| formula | symmetry | system | theory | result |
|---|---|---|---|---|
| calcite-type ScBO3 | R-3c | - | an optimally tuned hybrid (PBE-based) | computed E_g,dir − E_g,fund (OT hybrid functional) 0.00 eV; tuned SR EXX fraction 32.0 %; quadratic spread of the Wannier function used to tune the functional 0.92 Å² |
| ScHf | P-3m1 | NM calculation | r2SCAN meta-GGA | volume per atom 23.4 Å³/atom |
| CdTe (cadmium(II) telluride) | - | (110) surface | r2SCAN meta-GGA | surface formation energy 0.27 J/m² |
| ordered Mg0.75Zn0.25S | P-43m | - | r2SCAN meta-GGA | lattice thermal conductivity along the most conductive direction at room temperature (BTE, r2SCAN) 17.72 W m⁻¹ K⁻¹ |
| Cu2BeSiTe4 | I-42m | - | HSE06+D3 | E_form -0.18 eV/atom |
| Ti4AlBN2 | P63/mmc | (10-12) surface | r2SCAN meta-GGA | WF 3.80 eV |
| KNaO | P4/nmm | temperature: 300, carriers: electrons, doping: 19 | r2SCAN meta-GGA | computed E_g of the input bands 3.09 eV |
| ThNiHg | Cmcm | - | r2SCAN meta-GGA | volume per atom 21.7 Å³/atom |